Computed values

## RuOF₄ on CO/Ru(0001) at a precoverage of 7.9 CO/nm², 1.02 nm² surface supercell
rev-vdW-DF2 results
minimum Ru-Ru bond length between adsorbate and surface: 2.45 Å
smallest bond length between F of the adsorbate and Ru of the surface: 2.12 Å
smallest bond length between O of the adsorbate and Ru of the surface: 2.00 Å
longest Ru-F bond length in the adsorbate: 2.08 Å
intra-adsorbate Ru–O bond length: 2.11 Å

## RuO4 adsorbed on Ru/Si-terminated CsCl-type RuSi(110) precovered with 16.5 Ru per nm², 0.97 nm² surface supercell
rev-vdW-DF2 results
remark: the surface itself rearranges; it may split as it lands
minimum Ru-Ru bond length between adsorbate and surface: 2.48 Å
smallest bond length between O of the adsorbate and Ru of the surface: 1.82 Å
longest Ru-O bond length in the adsorbate: 2.14 Å